DFT results

Calculations on the PtNiAl₂ (110) surface in Pmmm (4.2 Å thick) with LDA (VWN) yield a computed Eg of 0.00 eV. Calculations on the HfSnO₄ (110) surface in I4₁md (4.8 Å thick) with HSE06@PBE yield a computed Eg of 4.04 eV. With PBE, we obtain for the PtGa (110) surface in P2₁3 (10.4 Å thick) a computed Eg of 0.00 eV. In the lab, bulk PtGa (B20, P213) shows a band gap of 0 eV (a metal, no gap). With HSE06@PBE, we obtain for a (100) slab of aluminium tantalate (AlTaO₄) in I4̄m2 (5.7 Å thick) a computed Eg of 3.80 eV. With PBE, we obtain for SiGe in Ama2 a computed Eg of 0.40 eV. In experiments on Si0.5Ge0.5 (alloy, amorphous), the optical gap is 1.45 eV (film, hydrogenated a-Si,Ge:H, about 50 at.% Ge, glow discharge, Tauc plot). Calculations on GeSi2N4 in P21/m with HSE06@PBE yield a computed Eg of 5.00 eV. With HSE06@PBE, we obtain for the (110) surface of antifluorite Na2S in Fm-3m (13.9 Å film) a computed Eg of 3.16 eV. Calculations on Mg2CdHg2S5 in I-4m2 with HSEsol yield a computed Eg of 1.92 eV. With LDA+SOC, we obtain for the Te₂Se (100) surface in C2 (7.2 Å thick) a computed Eg of 0.63 eV. Calculations on ZnGeO3 in C2/m with PBE yield a computed Eg of 1.31 eV. Calculations on the Sc₂In₃AlN₆ (010) surface in C2/m (9.6 Å thick) with HSE06 yield a computed Eg of 1.25 eV. With LDA, we obtain for the (010) surface of brookite TiO2 in Pbca (4.6 Å film) a computed Eg of 3.29 eV. Measurements on bulk TiO2 (brookite, Pbca) find a band gap of 3.2 eV (direct).